{"compound": "Pt3Cu", "space_group": "P-6m2", "method": "PET-OMat-S (machine-learned potential)", "average volume per atom [Å³ per atom]": 14.8}
{"compound": "Tl2MnCoBr6", "space_group": "P-3m1", "method": "PET-OMat-S (machine-learned potential)", "average volume per atom [Å³ per atom]": 30.7}